Simulation summary

Al2GaBN4 (P3m1) was studied in DFT-PBEsol (remark: without LO-TO splitting), where its highest Γ-point phonon frequency equals 1095 cm^-1.

ordered Al0.5Ga0.5Sb0.25As0.75 (Pmm2) (under biaxial strain of +1.5% in the (001) plane, other dimensions fixed) was studied in hybrid DFT (HSE06) (remark: without LO-TO splitting), where its highest Γ-point phonon frequency equals 367 cm^-1.

the Zr-Au-Cu-Zn compound ZrAuCuZn (F-43m) was studied in DFT-PBEsol, where its average volume per atom equals 16.0 A^3/atom.

Within HLE17, the scandium bismuth oxide ScBiO4 (Cmmm) is found to have a conduction-band effective mass of 0.26 m_0.

Sc3SiC (Pm-3m) was studied in DFT (LDA), where its electronic density of states near the Fermi level (within about 0.4 eV) equals 0.442 states/eV per atom.

ordered Sc0.2Ga0.8N (I4/m) was studied in PET-OMAD-S+D3(BJ) (machine-learned potential), where its average volume per atom equals 9.6 A^3/atom.

β-Sn (I41/amd) (+1.5% uniaxial strain along [100]) was studied in DFT (r2SCAN), where its electronic density of states near the Fermi level (within about 0.2 eV) equals 0.447 states/eV per atom, its ⟨v_F⟩ equals 13.19 10⁵ m/s, its strain energy per atom equals 0.989 meV atom⁻¹ and its applied uniaxial stress (σ > 0 for tension) equals 0.866 GPa.

Within DFT-PBEsol, ordered GaP0.5As0.25Sb0.25 (Pmm2) (lattice fixed to that of Al4P2AsSb) (remark: doubtful: the gap is so narrow that the bands may be inverted) is found to have a conduction-band effective mass of 0.04 m_0.

Zr2Ge (I4/mcm) was studied in TM, where its average volume per atom equals 19.7 A^3/atom.

Within DFT (r2SCAN), the zirconium tungsten cobalt silicide ZrWCoSi2 (I-4m2) ((110) in-plane biaxial strain of +1.5%) is found to have a lattice parameter along the a axis of 3.752 Å, a unit-cell parameter c of 11.04 Å, a density of 8.340 g/cm^3, an average nearest-neighbor distance ⟨d_NN⟩ of 2.495 Å, a d_min(Zr–first shell) of 2.871 Å and a longest Zr–neighbour distance in the first coordination sphere of 2.930 Å.

Within hybrid DFT (HSE06), the Co-Pd compound CoPd7 (Fm-3m) is found to have a wavenumber of the lowest-lying optical phonon at the Brillouin zone centre (negative if imaginary) of 86.30 cm^-1.

Pb2Sb2O7 (C2/m) was studied in Hartree-Fock (remark: without LO-TO splitting), where its highest Γ-point phonon frequency equals 916 cm^-1.